DFT results

crystal  symmetry  functional  calculated band gap [eV]
Fe4OTe5  Pmc21  DFT-HSE06  1.03
MgHfN2  I41/amd  DFT-HSE06  1.78